TM predicts that Ti2FeN [P63/mmc] has a mean density of states in a window of roughly ±0.2 eV centred on E_F of 0.475 states/eV per atom, a near-E_F spin polarization of 18.02 % and a maximum spin magnetic moment on a single atom of 1.379 μB. revTPSS gives tetragonal LaCoIn5 [P4/mmm, tetragonal] a mean density of states in a window of roughly ±0.2 eV centred on E_F of 0.402 states/eV per atom. r2SCAN+D3(BJ) predicts that anti-rutile dititanium nitride ((100)-plane biaxial strain: +2.4%) has a mean density of states in a window of roughly ±0.2 eV centred on E_F of 0.468 states/eV per atom, a total energy per atom referenced to zero strain of 15.39 meV/atom and a direction-averaged in-plane stress σ_ip (positive for tension) of 8.550 GPa. LDA predicts that Ni3In2Se2 shandite (ε_[1-100] = +0.5%, uniaxial) has a mean density of states in a window of roughly ±0.2 eV centred on E_F of 0.554 states/eV per atom. r2SCAN predicts that monoclinic Zr2S3 [C2/m, monoclinic] (ε_[100] = -0.75%, uniaxial) has a mean density of states in a window of roughly ±0.2 eV centred on E_F of 0.464 states/eV per atom, a total energy per atom referenced to zero strain of 0.432 meV/atom and a longitudinal stress in uniaxial tension (+) or compression (−) of -0.921 GPa. PBEsol predicts that tetragonal Ni3Ag3Sn2 [P4mm, tetragonal] ((001)-plane biaxial strain: -2.4%) has a mean density of states in a window of roughly ±0.2 eV centred on E_F of 0.605 states/eV per atom and a direction-averaged in-plane stress σ_ip (positive for tension) of -1.973 GPa. r2SCAN gives cubic Pb2FeBiO6 [Fm-3m, cubic] (using the Ba2FeBiO6 cell parameters) a mean density of states in a window of roughly ±0.2 eV centred on E_F of 0.102 states/eV per atom, a near-E_F spin polarization of 51.23 % and a maximum spin magnetic moment on a single atom of 2.918 μB. PBEsol predicts that tetragonal V2CoNiSi2 [P-4m2, tetragonal] ((001)-plane biaxial strain: +1%) has a mean density of states in a window of roughly ±0.2 eV centred on E_F of 1.085 states/eV per atom, a maximum spin magnetic moment on a single atom of 0.185 μB, a total energy per atom referenced to zero strain of 2.575 meV/atom and a direction-averaged in-plane stress σ_ip (positive for tension) of 3.189 GPa. PBEsol gives β-zirconium monosilicide (ε_[100] = +2.25%, uniaxial) a mean density of states in a window of roughly ±0.2 eV centred on E_F of 0.271 states/eV per atom, a ⟨v_F⟩ of 4.744 10⁵ m/s, a total energy per atom referenced to zero strain of 4.431 meV/atom and a longitudinal stress in uniaxial tension (+) or compression (−) of 3.750 GPa. TM gives tetragonal Ti2IrSi2 [P4/mbm, tetragonal] a mean density of states in a window of roughly ±0.2 eV centred on E_F of 0.504 states/eV per atom. WC predicts that monoclinic Ni2AuAgPb4 [P2/m, monoclinic] (using the Ni2AuAgSn4 cell parameters) has a mean density of states in a window of roughly ±0.2 eV centred on E_F of 0.479 states/eV per atom. LDA (VWN) predicts that TiAu2Al [P4/mmm] has a mean density of states in a window of roughly ±0.2 eV centred on E_F of 0.899 states/eV per atom, a ⟨v_F⟩ of 3.977 10⁵ m/s and a maximum spin magnetic moment on a single atom of 0.000 μB. r2SCAN gives cubic silver [Fm-3m, cubic] a mean density of states in a window of roughly ±0.2 eV centred on E_F of 0.257 states/eV per atom, a ⟨v_F⟩ of 14.72 10⁵ m/s, a polycrystalline shear modulus in the Voigt-Reuss-Hill approximation of 29.51 GPa, a Hill-averaged Young's modulus of 80.81 GPa, a Poisson's ratio (Hill) of 0.369 and a longitudinal acoustic velocity (polycrystalline average) of 3.708 km s⁻¹. As measured, Ag (Fm-3m) has a shear modulus of 28.6 GPa, a Young's modulus of 81 GPa (fcc, 293 K), a Poisson's ratio of 0.37 (fcc, annealed) and a longitudinal speed of sound of 3.6 km/s (approximate). PBEsol gives fluorite-type PtSn2 [Fm-3m, cubic] (+1.5% (111) biaxial strain, out-of-plane dimension fixed) a mean density of states in a window of roughly ±0.2 eV centred on E_F of 0.363 states/eV per atom, a ⟨v_F⟩ of 8.726 10⁵ m/s, a total energy per atom referenced to zero strain of 7.147 meV/atom and a direction-averaged in-plane stress σ_ip (positive for tension) of 3.342 GPa. MS-PBEl gives tetragonal Ti3In [I4/mmm, tetragonal] a mean density of states in a window of roughly ±0.2 eV centred on E_F of 0.837 states/eV per atom and a ⟨v_F⟩ of 2.617 10⁵ m/s. HISS gives tetragonal Ag2CuAl2 [I4/mmm, tetragonal] a mean density of states in a window of roughly ±0.2 eV centred on E_F of 0.275 states/eV per atom.